DFT results

Pb4Sn2S4TeSe in C2; PBE (remark: doubtful: the cell and its end members may not have kept one structure); energy of mixing ΔE_mix (reference states: Pb2SnS2Se and Pb2SnS2Te, both in space group Imm2) 1.046 meV per atom